We ran r2SCAN+rVV10 on the etch step (*O)2SiF2 + HF(g) → (*O)SiF3 + *OH (HF breaking the Si-O back bond, with a neighbouring group of the surface as the proton's relay; once the site has reacted with 1 HF) on amorphous SiO2 with 4.1 OH per nm² (at a site where one Si atom starts bonded to F at 1.57, F at 1.58, O at 1.59, O at 1.61 Å, 1.45 nm² cell) (remark: one patch of a glass that a learned potential made; one site of one small amorphous model; the surface is metastable, as it has a lower form) and found that its bond distance of the new Si–F bond in the final state is 1.57 Å, its length of the new O-H bond in the product (shorter of two) is 0.96 Å and its length of the new O-H bond in the product (longer of two) is 0.96 Å.
When an O atom (bonded to 3 In and 1 Ga; 2.65 Å from the defect) at an O vacancy holding one H (charge +1; as H on metal; the missing O was bonded to 2 In and 1 Zn; nearest metals In at 2.0 Å, In at 2.2 Å, Zn at 2.6 Å, Ga at 3.4 Å and Ga at 3.6 Å) in a-InGaZnO4 is calculated with r2SCAN (remark: such values missed their lab check; a learned potential made the glass; includes a lasting rearrangement of the glass), the C_Q(¹⁷O) is -1.99 MHz and the electric field gradient asymmetry parameter is 0.86.